{"compound": "(001)-oriented CoPd2 surface", "space_group": "I4/mmm, #139", "system": "thickness t = 5.5 Å", "method": "HSE06 hybrid DFT", "computed VBM–CBM gap [eV]": 0.00}
{"compound": "Pt3Zn2", "space_group": "R-3m, #166", "method": "GGA-PBEsol", "density of states N(E) averaged over approximately EF ± 0.2 eV [states/eV per atom]": 0.525, "arithmetic mean of the Voigt and Reuss shear moduli [GPa]": 66.07, "Hill Young's modulus EH [GPa]": 179.8, "elastic constant C11 [GPa]": 310.2, "elastic constant C12 [GPa]": 156.5, "elastic constant C13 [GPa]": 166.6}